* Ti3MoC4(11-20) in R-3m, no. 166, film 6.1 angstroms in thickness: HSE06 hybrid DFT WF 3.72 eV
* In4AlAsSb4(010) in Imm2, no. 44, film 9.0 angstroms in thickness: r2SCAN meta-GGA ionization potential (IP) 4.82 eV
* ZrNb4VN6 in R3, neutral Nb-on-Zr antisite, 48-atom cell: r2SCAN meta-GGA average outward displacement of the defect's nearest neighbors -0.041 Å, maximum atomic displacement in the host lattice 0.042 Å
* LaScSe2(11-20) in R-3m, no. 166, film 7.9 angstroms in thickness: HSE06 hybrid DFT WF 2.64 eV
* orthorhombic BeSiN2 in Pna21, no. 33, niobium replacing silicon (Nb_Si), 1/8 substitution: SOGGA cell spin magnetic moment 0.999 μB, maximum spin magnetic moment on a single atom 0.638 μB
* SrB2S4 in Cc, no. 9, nitrogen replacing sulfur (N_S) (site 2 of 4), 1/24 substitution: DFT (PBEsol) cell spin magnetic moment 1 μB
* KLaTi2O6 in Imm2, no. 44, neutral lanthanum vacancy defect (Vac_La), 40-atom cell, chemical potentials of the pure elements: MACE-MPA-0 (machine-learned potential) energy of formation 11.33 eV
* SrAgAuSiTe3Se in P1, no. 1: HSE06 hybrid DFT volume 31.1 Å³ per atom
* ZrPd2Al5(100) in I4/mmm, no. 139, film 6.1 angstroms in thickness: EAM (force field) E_surf 1.15 J/m²
* TaSi2C3 in I-4m2, no. 119: r2SCAN meta-GGA a 3.176 Å, c lattice constant 13.87 Å
* Nb5Si3 in I4/mcm, no. 140, scandium replacing niobium (Sc_Nb) (site 3 of 3), dopant: Sc, 5%: HISS near-Fermi-level density of states (DOS, window half-width ≈ 0.4 eV) 0.253 states/eV per atom
* Nb3Cr3C in Fd-3m, W substituting for Cr (6-fold site), 1 in 12: r2SCAN meta-GGA (remark: doubtful: the average over energy may be far from the value at the Fermi level itself, and can even change the other way) near-Fermi-level density of states (DOS, window half-width ≈ 0.4 eV) 0.682 states/eV per atom
* Mo2SSe2Te in Cm: rVV10 volume 22.1 Å³ per atom
* ScAlAs2S8 in P-4, no. 81: DFT-LDA volume 22.7 Å³ per atom
* Co6Pd(11-20) in R-3m, no. 166, film 6.3 angstroms in thickness: DFT (PBEsol) WF 4.63 eV
* BaAu2Sn in R-3m, no. 166, zinc replacing gold (Zn_Au), 1/16 substitution: r2SCAN meta-GGA near-Fermi-level density of states (DOS, window half-width ≈ 0.4 eV) 0.402 states/eV per atom